Calculated properties

ωB97X-D3(BJ) gives gas-phase H2 activation by Ni(PF3)3 through oxidative addition to yield NiH2(PF3)3 a Ni partial charge in the first reactant (Hirshfeld scheme) of -0.19 e, a r_H–H (reacting bond, reactant 2) of 0.76 Å and a Mayer bond order for the H-H bond of the second reactant that undergoes reaction of 1.00.
optB88-vdW//rev-vdW-DF2 predicts that the reaction Ru(Me-amd)* → Ru(CH3NC(CH3)NCH2)* + H* on Ru(0001) (Me-amd: N,N'-dimethylacetamidinate) (remark: this method puts whole depositions too far uphill) has a reaction energy relative to isolated adsorbed species, without coadsorbate interactions of -0.28 eV.